{"formula": "K3TeF", "sg": "Pm-3m", "case": "+1.2% biaxial strain in the (001) plane", "xc": "PBE", "hole mass (harmonic mean over directions) [m_e]": 0.680}
{"formula": "CuPt-ordered In0.5Ga0.5P", "sg": "R3m", "case": "+1% uniaxial strain along [0001]", "xc": "WC", "hole mass (harmonic mean over directions) [m_e]": 0.150}
{"formula": "ordered Hf0.75Zr0.25O2", "sg": "I-42m", "xc": "PBE", "remark": "doubtful", "hole mass (harmonic mean over directions) [m_e]": 1.254}
{"formula": "TiGeO4", "sg": "Pmn21", "case": "on the lattice of SnGeO4", "xc": "RPBE", "hole mass (harmonic mean over directions) [m_e]": 1.736}
{"formula": "monoclinic AlNbO4", "sg": "C2/m", "xc": "PBEsol", "hole mass (harmonic mean over directions) [m_e]": 2.857}
{"formula": "ordered Hf0.25Zr0.75S2", "sg": "P1", "case": "-2.4% uniaxial strain along [100]", "xc": "PBE", "hole mass (harmonic mean over directions) [m_e]": 0.443, "energy relative to the unstrained cell [meV/atom]": 2.989, "uniaxial stress, positive in tension [GPa]": -1.764}
{"formula": "ordered Zr0.75Ti0.25O2", "sg": "Amm2", "xc": "LDA", "remark": "doubtful", "hole mass (harmonic mean over directions) [m_e]": 1.657}
{"formula": "Ba2ZrTiO6", "sg": "Fm-3m", "case": "at 10 GPa", "xc": "LDA", "hole mass (harmonic mean over directions) [m_e]": 1.135}
{"formula": "B4AlSbAs4", "sg": "Cm", "xc": "PBE", "hole mass (harmonic mean over directions) [m_e]": 0.242}
{"formula": "Zr3Si3N8", "sg": "R3", "xc": "BLYP", "hole mass (harmonic mean over directions) [m_e]": 1.883}
{"formula": "21R-SiC", "sg": "R3m", "case": "-0.8% biaxial strain in the (0001) plane", "xc": "GFN1-xTB (tight binding)", "hole mass (harmonic mean over directions) [m_e]": 1.062, "experiment": "unstrained SiC (alpha, wurtzite, P63mc): hole mass = 1 m_e (300 K)"}
{"formula": "ZrPtS4", "sg": "C2/m", "xc": "r2SCAN", "remark": "doubtful", "hole mass (harmonic mean over directions) [m_e]": 1.126}